Computed values

At the DFT-r2SCAN level, a Σ5(310) grain boundary in Cu with its roomy atom taken out and S for its tight atom shows a grain boundary excess volume of 1.48 Å and a RA product of 1.126 fΩ m².
At the HSE06+SOC level, P for Si in plane 3 (site 1, with 2 Ge and 2 Si as neighbours) at a contact of amorphous Ti0.50(Si,Ge)0.50 on Si0.5Ge0.5, sample 3 shows a segregation energy relative to the bulk of -0.98 eV and a Φ_Bn shift of -0.371 eV.
According to r²SCAN (VASP, relaxed), the B-doped a-Ti0.50Si0.50/Si contact (wide sample 4, dopant on Si site 1 in the film, next to 2 Ti + 4 Si) has a segregation energy relative to the bulk of -1.06 eV, a Φ_Bn shift of 0.004 eV and an excess volume introduced by the dopant of -8.62 Å^3.
According to DFT-r2SCAN, a Σ9(114) iridium grain boundary with phosphorus in interstice 1 and hydrogen in interstice 3 has a segregation energy per defect of -1.38 eV, a γ_GB of 0.31 J/m2 and a grain boundary excess volume of 0.717 Å.
At the PET-MAD (a learned potential) level, a Σ11(332) grain boundary in Rh, second form, with C in hole 1 and H in hole 2 and S for its roomy atom and C for its tight atom shows a segregation energy per defect of -0.36 eV, a γ_GB of 0.63 J/m2 and a grain boundary excess volume of 0.879 Å.
At the HSE06 (VASP, free layers: 2, k points: 12, layers: 4) level, atomic oxygen on the Cu monolayer supported on Ir(111) at a strain of -2% shows a ΔE_ads(O, θ = 1/4 ML) of -1.52 eV and an adsorption-induced work-function shift ΔΦ at θ = 1/4 ML of 1.16 eV.
At the DFT-HSE06 level, boron diffusing along the Si²⁺–O–Si⁴⁺ bridge (across site 21, ∠Si–O–Si = 150°) in Si(001)/SiO2 interface model B with net charge +1 shows a defect formation energy E_form (atom referenced to its energy in c-Si, reference host in the same charge state) of 1.54 eV, a reaction energy of the hop of 0.200 eV and a hopping barrier of 1.66 eV.
According to the mean of r²SCAN and BEEF-vdW, O/Pd(111) at -1% strain has a ΔE_ads(O, θ = 1/4 ML) of -1.34 eV and a surface–subsurface layer swap energy with adsorbed O of 0.00 eV atom⁻¹.
According to ωB97M-V (PySCF), the insertion AlCl + H3Si–SnH3 → H3Si–AlCl–SnH3 has a barrier to insertion of 101.94 kJ mol⁻¹.
According to r²SCAN (our DFT code, on a learned potential's structure), a Σ9(114) grain boundary in Cu with O for its tight atom has a RA product of 0.51 fΩ m².
At the DFT-r2SCAN level, a clean Σ9(221) boundary in molybdenum shows a γ_GB of 2.273 J/m2 and a grain boundary excess volume of 0.272 Å.
At the r²SCAN (VASP) level, the oxygen left on a one-atom-thick molybdenum overlayer on the (110) face of tungsten by an exposure of 100 L to O2 at 400 K shows a chemisorption energy of the last oxygen atoms added of -3.81 eV and an average O adsorption energy of -4.13 eV.